Calculated properties

According to r2SCAN, Ti3Rh2Pd2 [C2/m] has a mean Bader basin volume (Ti) of 9.7 Å³, a mean Bader basin volume (Rh) of 19.2 Å³ and a mean Bader basin volume (Pd) of 18.7 Å³.

At the r2SCAN+U level, CrTiO4 [P2/c] shows a mean Bader basin volume (Cr) of 6.8 Å³, a mean Bader basin volume (Ti) of 6.8 Å³ and a mean Bader basin volume (O) of 11.3 Å³.

According to r2SCAN+U, Co3Pa(BO3)4 [C2] has a mean Bader basin volume (Co) of 8.8 Å³, a mean Bader basin volume (Pa) of 15.7 Å³, a mean Bader basin volume (B) of 1.5 Å³ and a mean Bader basin volume (O) of 12.8 Å³.

At the r2SCAN level, RhPd4Cu5 [P4/mmm] shows a mean Bader basin volume (Rh) of 15.2 Å³, a mean Bader basin volume (Pd) of 15.6 Å³ and a mean Bader basin volume (Cu) of 10.8 Å³.

At the r2SCAN level, K2Zn6O7 [P42/mnm] shows a mean Bader basin volume (K) of 17.2 Å³, a mean Bader basin volume (Zn) of 10.6 Å³ and a mean Bader basin volume (O) of 13.7 Å³.

According to r2SCAN+rVV10, Li4BeI6 [Cc] has a mean Bader basin volume (Li) of 4.4 Å³, a mean Bader basin volume (Be) of 2.5 Å³ and a mean Bader basin volume (I) of 54.7 Å³.

At the r2SCAN+U+rVV10 level, Rb2CrCl4 [I4/mmm] shows a mean Bader basin volume (Rb) of 27.9 Å³, a mean Bader basin volume (Cr) of 10.9 Å³ and a mean Bader basin volume (Cl) of 31.4 Å³.

According to r2SCAN, RbAu3Ga2 [Pnma] has a mean Bader basin volume (Rb) of 25.8 Å³, a mean Bader basin volume (Au) of 26.0 Å³ and a mean Bader basin volume (Ga) of 14.7 Å³.

According to r2SCAN, ThPdAl [P-62m] has a mean Bader basin volume (Th) of 23.0 Å³, a mean Bader basin volume (Pd) of 26.1 Å³ and a mean Bader basin volume (Al) of 15.1 Å³.

At the r2SCAN level, Y2Sc2Ga2O [I4/mmm] shows a mean Bader basin volume (Y) of 17.9 Å³, a mean Bader basin volume (Sc) of 11.4 Å³, a mean Bader basin volume (Ga) of 35.6 Å³ and a mean Bader basin volume (O) of 12.2 Å³.

At the r2SCAN+rVV10 level, CsRbPdH2 [R3m] shows a mean Bader basin volume (Cs) of 40.9 Å³, a mean Bader basin volume (Rb) of 31.6 Å³, a mean Bader basin volume (Pd) of 35.1 Å³ and a mean Bader basin volume (H) of 13.6 Å³.

According to r2SCAN, Ca2NiRh4Sb3 [P-4m2] has a mean Bader basin volume (Ca) of 13.9 Å³, a mean Bader basin volume (Ni) of 14.9 Å³, a mean Bader basin volume (Rh) of 21.7 Å³ and a mean Bader basin volume (Sb) of 23.0 Å³.